When arsenic vacancy near the Al2O3/In0.5Ga0.5As(110) interface (distance into In0.5Ga0.5As from interface 1 of 5.0 Å, interface 1 being the upper (110) face of In0.5Ga0.5As against Al2O3, neighbours 2 Ga + 2 In) is calculated with r²SCAN (remark: one site in one model; a metastable level in HSE06; includes a wider rearrangement of the stack; the same calculation in HSE06 missed its lab check), the transition level above valence band of In0.5Ga0.5As (0/-1) is 0.07 eV. When an In vacancy near the heterointerface of In0.5Ga0.5As grown pseudomorphically on InP(001) (5.1 Å from the interface 1 plane, in In0.5Ga0.5As, coordinated to 4 As) is calculated with r²SCAN (remark: one site in one model; one charge is only metastable; the defect moves or rebonds away from this site; the same calculation in HSE06 missed its lab check), the transition level above valence band of In0.5Ga0.5As (0/-1) is -0.03 eV.